HfZr2VN4 (Pmm2)
functional: rSCAN
magnetic moment per atom: 0.26 Bohr magnetons per atom

Cu₂CdSnO₄ (#164)
functional: PBE+D3(BJ)
magnetic moment per atom: 0.08 Bohr magnetons per atom